the bond scission of adsorbed CH3CHCHC that gives CH2CHCHC* and H* on ruthenium (10-11) was studied in harmonic transition-state theory on r2SCAN+rVV10//rev-vdW-DF2 (remark: the same calculation in rev-vdW-DF2 missed its lab check on barriers), where its decadic logarithm of the forward rate coefficient in s⁻¹ at 200 °C equals 10.7, its decadic logarithm of the forward rate coefficient in s⁻¹ at 300 °C equals 11.0, its decadic logarithm of the forward rate coefficient in s⁻¹ at 400 °C equals 11.2 and its log10(k_rev/s⁻¹) at 300 °C, per site at unit coverages equals 4.1.
the Ti(CH3)2(a) → Ti(CH2)(CH3)(a) + H(a) step on the C49-TiSi2(021) slab terminated by Si (bulk cell with a < c < b) was studied in harmonic transition-state theory on r2SCAN+rVV10//rev-vdW-DF2 (remark: the same calculation in rev-vdW-DF2 missed its lab check on barriers; a bond is so stretched that an adsorbate may be little more than its pieces; the barrier may be far too high, as the path may not begin at the reactant's lowest pose), where its decadic logarithm of the forward rate coefficient in s⁻¹ at 200 °C equals 6.4, its decadic logarithm of the forward rate coefficient in s⁻¹ at 300 °C equals 7.6 and its decadic logarithm of the forward rate coefficient in s⁻¹ at 400 °C equals 8.4.